Calculated properties

compound, symmetry, functional, electron effective mass [m0]
SnInAsSe, P3m1, r2SCAN+rVV10, 0.13
Zr2TaNb5Se12, "P1, #1", vdW-DF-C09, 1.18